## ZrPb3 (Pm-3m)
GGA-PBE results
volume: 27.6 Å³/atom